formula	symmetry	theory	remark	E_f [eV atom⁻¹]
Y2Ni2Te	P-6m2, hexagonal	HSE06	doubtful: it includes the strain energy of another functional's geometry	-0.85